Simulation summary

- MnAu14Ge (Amm2), neutral Au interstitial, 32-atom cell, from the pure elements: PET-OMat-S (machine-learned potential) defect formation enthalpy ΔH_f 1.61 eV
- pyrite-type N₂Si, Ge at the Si position (Ge_{Si}), 1 in 8: mBEEF calculated largest E_g near the Fermi energy 4.956 eV, calculated gap between the highest occupied and lowest unoccupied levels 4.956 eV
- CsFeGaF6 (P312), (11-20) surface, 5.4 Å film: HISS magnetic moment 0.44 μ_B/atom
- (100)-oriented C49 Si₂Zr surface, 3.7 Å film: SCAN+rVV10 (remark: doubtful) DOS within ~0.2 eV of E_F 0.717 states/eV per atom
- (010)-oriented S₂Sc₆SeTe₃ surface (C2/m), 17.4 Å film: HSE06 (remark: doubtful: it includes the strain energy of another functional's geometry) surface energy 1.01 J/m^2
- cesium tungsten bromide (Cs₂WBr₆) (Fm3̄m), (111)-oriented surface, 18.3 Å film: LDA+SOC DOS within ~0.2 eV of E_F 1.067 states/eV per atom
- Ag₃Cu₂Al₃ intermetallic (P3m1), neutral Al monovacancy (V_{Al}) (next to 6 Ag and 6 Al), 32-atom cell: r2SCAN mean radial shift ⟨Δr⟩ of the defect's first neighbours (negative if inward) -0.022 angstrom, largest host-atom relaxation distance 0.053 angstrom
- F₆Li₂Te (P312): SevenNet-l3i5 (machine-learned potential) E_f -2.48 eV per atom
- KAsF6 (R-3m), (11-20) surface, 15.0 Å film: HISS conduction band minimum below the vacuum level 2.85 eV
- titanium arsenide (Ti₂As) (P31m), Hf at the Ti position (Hf_{Ti}) (11-fold site), 1 in 18: r2SCAN substitution energy E_sub -0.03 eV
- NbV₆Mo₂ intermetallic (C2/m), (100)-oriented surface, 9.1 Å film: HSE06 work function φ 3.90 eV
- Al₂AsGa₂P₃ (Cmm2), neutral P-on-As antisite defect (P_{As}), 32-atom cell, from the pure elements: SCAN (remark: doubtful: it includes the strain energy of another functional's geometry) defect formation enthalpy ΔH_f -0.26 eV
- Ta2Nb4C3N3 (P-3m1), S substituting for N (next to 6 Ta), 1 in 12: HSE06 substitution energy E_sub 2.13 eV
- Sc3In2AlN6 (P-3m1): HSE06 calculated largest E_g near the Fermi energy 2.678 eV, calculated gap between the highest occupied and lowest unoccupied levels 2.678 eV
- V₂Ru₂Ga intermetallic (Cmcm), (001)-oriented surface, 8.3 Å film: r2SCAN+SOC DOS within ~0.2 eV of E_F 0.796 states/eV per atom
- Sc₃RuAg₂ intermetallic, (110) surface slab, about 9 Å thick (on the ordered crystal's own axes), with Mg for the outermost Ag: PBEsol work function φ 4.10 eV